Computed values

Compound & Space group & System & Method & Remark & Result \\
\hline
hafnon (hafnium(IV) silicate) & - & B$_{Si}$-F$_{O}$, charge -1, spin 1/2, about Cs symmetry, nucleus: O with 1 Si at 1.65 Å and 2 Hf at 2.08 to 2.25 Å, 2.85 Å from the atom with the most spin, mean of 2 alike & r²SCAN on HSE06 geometries & this charge is never the stable one; in a test radical the isotropic part was over 25% off the all-electron value & ¹⁷O isotropic hyperfine coupling constant -49.9 MHz; ¹⁷O dipolar hyperfine coupling T (A∥ = a$_{iso}$ + 2T) -6.64 MHz \\
SiO$_2$ on 4H-SiC(0001) and (000-1) & - & Si atom (bonded to 3 O at 1.62 to 1.67 Å and 1 Si at 2.49 Å; 1.3 Å from the defect's centre; 4.6 Å into the amorphous SiO2 from the interface at the C face (000-1) of 4H-SiC) at an O vacancy (charge 0; 4.3 Å into the amorphous SiO2 from the interface at the C face (000-1) of 4H-SiC) in a stack & r²SCAN ΔSCF on HSE06 geometries & atoms' shifts narrowly missed their lab check; one small model of the interface; the frozen core made Si's shifts 12% too large in test molecules; includes this model's interface dipole & Si 2p core-level shift relative to the mean binding energy inside defect-free 4H-SiC 2.18 eV \\
non-crystalline In–Ga–Zn oxide with [In]:[Ga]:[Zn] = 2:3:1 & - & O atom (neighbours Ga at 1.84 Å (which has 4 O), Ga at 2.06 Å (5 O), In at 2.08 Å (4 O)), sample 7, generated by quenching, no defect introduced, smeared by 1 eV, energy axis anchored to the peak position measured for ZnO & r²SCAN with a full core hole & such values missed their lab check; a learned potential made the glass & onset energy of the oxygen K-edge NEXAFS spectrum at the 0.25 Mb level 531.87 eV; O K-edge XAS intensity-weighted average energy (IWAE, 528–548 eV) 538.72 eV; location of the 1st of 4 maxima in the O K-edge absorption cross-section 533.7 eV; O K-edge absorption peak energy (2nd of 4 peaks) 537.1 eV; E$_{peak}$ (O K-edge absorption, peak 3 of 4) 544.3 eV; E$_{peak}$ (O K-edge XAS, peak 4 of 4) 546.5 eV \\
gaseous ReBr2 & - & name: rhenium dibromide & binary-encounter-Bethe (BEB) theory on G0W0 levels//ωB97X-D3(BJ) & not checked against measurements & electron-impact total ionization cross section (TICS) at 10 eV 0.131 Å²; electron-impact total ionization cross section (TICS) at 12 eV 1.05 Å²; electron-impact total ionization cross section (TICS) at 15 eV 3.76 Å²; electron-impact total ionization cross section (TICS) at 20 eV 7.50 Å²; electron-impact total ionization cross section (TICS) at 30 eV 11.7 Å²; electron-impact total ionization cross section (TICS) at 50 eV 14.4 Å² \\
In on P's site near the interface of Al2O3 on In-terminated InP(001) & - & 1.1 Å into the InP from interface 2, the lower cation-terminated (001) face of InP against Al2O3, at a site bonded to 4 In, Fermi level at the VBM of InP, against tetragonal In and black P & HISS & one site in one model; a hybrid's energy for a metal is a doubtful reference; not checked against measurements & ΔH$_f$ (q = -1) 3.18 eV \\
reaction Ru(tmm)(CO)3* → Ru(CH2C(CH)CH2)(CO)3* + H* on Al-terminated RuAl(100) precovered with 22.3 Ru per nm² & - & 1.61 nm² cell, tmm: trimethylenemethane & RPBE//rev-vdW-DF2 & an adsorbed state may be short-lived; it may split as it lands; the program warned about an electronic state; the search may have missed a lower arrangement of the layer & transition-state energy relative to the adsorbed reactant 0.60 eV \\
atomic Br adsorbed on Si-terminated Mo3Si(110) precovered with 11.8 O per nm² & - & 1.35 nm² cell & rev-vdW-DF2 & the surface itself rearranges; the layer has a lower arrangement that the search missed & shortest adsorbate-to-substrate Br–Si bond distance 2.25 Å \\
Zn2SnO4 (P4122) with Ta on 12.5% of the Sn sites (1.5×10²¹ cm⁻³) & - & periodic array of neutral dopants, at the undoped r2SCAN lattice, no spin-orbit coupling & HSE06 on r²SCAN geometries & this method missed its lab check & Burstein–Moss shift ΔE$_{BM}$ (undoped host, rigid bands, same electron concentration) 1.384 eV; rigid-band conductivity effective mass of the pure host at the same free-electron density 0.454 m_e; unscreened Drude plasma frequency of the pure host with equivalent rigid-band electron doping 2.17 eV \\
non-crystalline In–Ga–Zn oxide with [In]:[Ga]:[Zn] = 3:2:1 & - & O atom (bonded to 2 In and 2 Ga at 1.91 to 2.41 Å), melt-quench model no. 8, without defects & LAK on r²SCAN geometries & such values missed their lab check; a learned potential made the glass & ¹⁷O C_Q 2.89 MHz \\
amorphous In-Ga-Zn oxide (In:Ga:Zn = 3:1:1) & - & O atom (of a hydroxyl; neighbours Ga at 2.16 Å (which has 5 O), In at 2.20 Å (6 O), In at 2.20 Å (6 O); H at 0.969 Å; 0.97 Å from the defect) at an O vacancy holding two H (charge +2; as one H on metal and a hydroxyl; the missing O was bonded to 4 In; nearest metals In at 2.1 Å, In at 2.5 Å, In at 2.6 Å, In at 3.1 Å and In at 3.7 Å) & LAK on r²SCAN geometries & such values missed their lab check; a learned potential made the glass & ¹⁷O C_Q -6.06 MHz; η$_Q$ 0.42 \\
surface reaction MoO$_2$Br$_2$_ads + Si_ads → MoO$_2$Br_ads + SiBr_ads on Si-terminated Mo$_5$Si$_3$(110) & - & - & r²SCAN+rVV10//rev-vdW-DF2 & this method puts whole depositions too far uphill & ΔE$_r$ (each adsorbed species calculated separately) -0.49 eV \\
HF/H$_3$O⁺-mediated Hf–O bond cleavage in Hf(OH)$_3$–OY(OH)$_2$(H$_2$O) in water, a cluster model of doped or mixed HfO$_2$ & - & with 3 extra waters treated explicitly, 1 mol L⁻¹ preassembled etchant, metal first coordinates the incoming group & ωB97M-V/SMD//B3LYP-D4 & this method missed its lab check; includes the metal's uptake of water; the metal may hold too few waters; forms with a further bridge, which can be much lower, were left out & ΔG(separated reactants → reactant complex) at 25 °C -218.3 kJ/mol; Gibbs free energy of the first transition state (Hf-F bond formation) relative to the separated reactants at 25 °C -181.0 kJ/mol; ΔG of the product complex vs. separated reactants (25 °C) -218.3 kJ/mol \\
monoclinic hafnium dioxide & #14 & point defect Pd$_{Hf}$, M$_{tot}$ = 1 μ_B at q = -1, M$_{tot}$ = 0 μ_B at q = -2, metastable state at q = -1 & HSE06 + one-dimensional multiphonon theory & the carrier changes its orbital on the way; the host also self-traps holes; from an extrapolated curve; other routes probably dominate; such values missed their lab check badly, and real capture can be far faster & direct multiphonon-emission cross section for valence-band hole capture at 150 K, q = -2 3e-15 cm² \\
transition state of neutral hydrolysis of the Hf-O bond in Hf(OH)$_3$-OHf(OH)$_3$ (HfO$_2$ cluster) in aqueous solution & - & 2 further explicit waters, in pure water, hydrolysis; at this point: Hf-O breaks & ωB97M-V/SMD//B3LYP-D4 & - & Hf-O Wiberg bond order (bond to the leaving group) 0.06; central Hf atomic charge (IAO) 1.78 e; IAO partial charge of the leaving oxygen atom -0.86 e \\
free-standing (210) slab of antipolar orthorhombic (Pbca) ZrO$_2$ with 8 cation layers & - & indexed with a = 10.1 Å, b = 5.3 Å, c = 5.1 Å, coverage of 6 H$_2$O per 74 Å² on each surface & one-shot HSE06 on r²SCAN+rVV10 orbitals and geometries & not checked against measurements; sensitive to the arrangement of H; the k-mesh can miss a band edge & E$_{vac}$ − E$_{VBM}$ averaged over both surfaces 7.15 eV; electron affinity averaged over both surfaces 1.51 eV; calculated E$_{gap}$ (counting any surface states) 5.64 eV \\
an extra Sc atom in fluorosilicate glass (SiOF) with 7% F & - & charge +1, mean over cells & DFT (r2SCAN) & the glass is a bond-switching model & Bader charge of scandium (Sc) at the beginning of the diffusion hop 2.01 e; net magnetic moment (spin) before the hop 0.0 Bohr magnetons; minimum Sc–neighbour separation at the beginning of the migration path 1.82 Å; E$_{strain}$ of the glass (initial state of migration) 8.77 eV \\